Computed values

B1-phase AlN with Mg occupying 25% and V occupying 12.5% of cation sites, σ = 0, single SQS configuration, Al30Mg12V6N48 by r2SCAN+rVV10 => effective CN of N 5.6, average length of bonds to N 2.037 Å
Zn/Hf co-substituted AlN in the layered hexagonal phase, kept flat, with cation-site fractions of 8.33% and 8.33%, respectively, Al40Zn4Hf4N48 SQS supercell, one configuration, coherent with wurtzite (0001) at +3% biaxial strain by r2SCAN+rVV10 => effective CN of N 4.0, average length of bonds to N 1.919 Å
B3-type AlN with cation-site occupancies of 12.5% Li and 12.5% P, σ = 0, single SQS configuration, Al36Li6P6N48 by r2SCAN+rVV10 => effective CN of N 3.5, average length of bonds to N 1.833 Å
Mg/Sn co-substituted AlN in the layered hexagonal phase, kept flat, with cation-site fractions of 25% and 25%, respectively, σ = 0, single SQS configuration, Al24Mg12Sn12N48 by r2SCAN+rVV10 => effective CN of N 4.3, average length of bonds to N 2.026 Å
B3-type AlN with cation-site occupancies of 4.17% Li and 4.17% Ta, σ = 0, single SQS configuration, Al44Li2Ta2N48 by r2SCAN+rVV10 => effective CN of N 3.9, average length of bonds to N 1.896 Å